Simulation summary

CoPd in P-3m1 / DFT (LDA) / V/N: 12.3 Å3/atom
TaWN2 in P3m1, +1% uniaxial strain along [0001] / DFT (LDA) / V/N: 12.0 Å3/atom